DFT results

[r²SCAN] Cu2Sn2Si3P6 (space group I-42m): theoretical least direct gap = 1.08 eV
[HSE06] Tm3YO6 (space group Pm) (remark: 4f levels left out): theoretical least direct gap = 5.66 eV, theoretical band gap with spin-orbit coupling = 5.64 eV
[HSE06] Na2LiTaNb2O6 (space group P3m1): theoretical least direct gap = 2.24 eV
[HSE06] LaSb3Te7Se2 (space group R3m): theoretical least direct gap = 0.56 eV, theoretical band gap with spin-orbit coupling = 0.16 eV
[HSE06+D3] beta-gallium sesquioxide: theoretical least direct gap = 4.36 eV, density = 6.03 g/cm³, energy above competing phases = -373 meV/atom [expt.: smallest direct gap = 4.9 eV (β, ARPES), density = 5.88 g/cm³ (β, X-ray density)]
[HSE06] PbGeTeSe (space group Pmn2_1): theoretical least direct gap = 0.78 eV
[HSE06] Ag2ZnSiO4 (space group P2_1): theoretical least direct gap = 2.50 eV
[HSE06] Cu2HgSiSe4 (space group Pmn21): theoretical least direct gap = 1.05 eV, theoretical band gap with spin-orbit coupling = 0.99 eV
[r²SCAN+U] CsCu2VO4 (space group I-42d): theoretical least direct gap = 1.92 eV, theoretical band gap with spin-orbit coupling = 1.86 eV
[r²SCAN] Cu2CdSiSe2S2 (space group C2): theoretical least direct gap = 1.07 eV
[HSE06] scandium oxide bromide (space group Pnma): theoretical least direct gap = 4.75 eV, theoretical band gap with spin-orbit coupling = 4.73 eV
[HSE06] ZnTlAlSiAs4 (space group I-4): theoretical least direct gap = 1.43 eV
[r²SCAN] Y2Ti3O9 (space group Pnma): theoretical least direct gap = 3.09 eV
[r²SCAN] Au3Si4P4H (space group Cmc2_1): theoretical least direct gap = 1.25 eV
[r²SCAN+rVV10] ZnSn2O3 (space group Imm2): theoretical least direct gap = 2.02 eV
[HSE06] ordered Sr0.5Ca0.5SnO3 (space group R-3): theoretical least direct gap = 4.84 eV, energy above competing phases = 24 meV/atom
[HSE06] BaKrF8 (space group P422): theoretical least direct gap = 3.10 eV, theoretical band gap with spin-orbit coupling = 2.94 eV
[HSE06] ordered Sn0.5Ge0.5Se0.5S0.5 (space group Pmn2_1): theoretical least direct gap = 1.65 eV, theoretical band gap with spin-orbit coupling = 1.23 eV
[r²SCAN] Li3Ba2AgTe4 (space group Pmc2_1): theoretical least direct gap = 1.88 eV
[r²SCANh] La2CuAlO6 (space group R-3): theoretical least direct gap = 2.23 eV, density = 6.89 g/cm³, energy above competing phases = 40 meV/atom
[r²SCAN+U] oxovanadium(V) phosphate (space group C2): theoretical least direct gap = 2.18 eV
[HSE06] alpha-zinc aluminum sulfide: theoretical least direct gap = 3.47 eV
[HSE06] CaPb2SnTe4 (space group R-3m): theoretical least direct gap = 1.14 eV, density = 6.69 g/cm³, energy above competing phases = 18 meV/atom
[HSE06] indium sesquiselenide (space group P-3m1): theoretical least direct gap = 1.16 eV [expt.: In2Se3 (phase not stated): smallest direct gap = 1.42 eV (direct)]